DFT results

KFeO$_{6}$I [P312], at 5 GPa
functional: r2SCAN
average volume per atom: 13.3 Å³/atom

WCo$_{2}$ intermetallic [C2/m]
functional: r2SCAN
DOS within ~0.2 eV of E$_{F}$: 1.011 states/eV per atom

CuAgGa$_{4}$As$_{2}$Te$_{4}$ [C222], at 4 GPa
functional: HSE06
cell parameter a: 5.799 Å
length of lattice vector b: 18.06 Å
lattice parameter c: 5.801 Å
density: 6.071 g/cm^3
average nearest-neighbor distance: 2.500 Å
distance from gallium to the closest atom in its first coordination shell: 2.444 Å

hafnium tantalum telluride Hf$_{2}$TaTe$_{6}$ [C2/m]
functional: r²SCAN+rVV10
calculated E$_{g}$: 0.00 eV

GdPdSn intermetallic [P$\bar{6}$2m], on the lattice of GdPdAl
functional: HISS
magnetization M: 2.42 μB per atom

NpBr4 [I41/amd]
functional: SevenNet-0 (machine-learned potential)
modulus of rigidity (Hill average): 8.34 GPa
VRH-averaged elastic modulus E: 21.89 GPa
elastic constant C$_{11}$: 57.15 GPa
elastic constant C$_{12}$: 7.72 GPa
elastic constant C$_{13}$: 10.34 GPa
elastic constant C$_{33}$: 20.96 GPa

MgBeGe$_{2}$P$_{4}$ [I$\bar{4}$]
functional: PBEsol
elastic constant C$_{13}$: 58.63 GPa
elastic constant C$_{33}$: 122.0 GPa
elastic constant C$_{44}$: 54.89 GPa
Hill-averaged Poisson ratio: 0.269
longitudinal sound speed in the polycrystalline material: 6.475 km/s
speed of sound (shear waves, polycrystal): 3.640 km/s

ilmenite-type MgGeO3 [R-3], +1% uniaxial strain along [0001]
functional: PET-OMAD-S (machine-learned potential)
strain energy E$_{s}$: 0.747 meV atom⁻¹
σ (uniaxial, tension positive): 2.453 GPa

NaLiZnO2 [P3m1], -1.2% uniaxial strain along [0001]
functional: LDA
average volume per atom: 10.2 Å³/atom

scandium chromium oxide ScCrO$_{4}$ [I4$_{1}$/amd], started as Fddd
functional: PBEsol
ΔH$_{f}$: -2.57 eV/atom

vacancy-ordered double perovskite rubidium hexachloroplatinate [Fm-3m, no. 225], +0.5% (001) biaxial strain
functional: PBEsol
static ε$_{r}$: 6.6

Mn$_{3}$Cd$_{11}$ intermetallic [C2/m]
functional: MS-PBEl
remark: doubtful: it includes the strain energy of another functional's geometry
ΔH$_{f}$: 0.10 eV/atom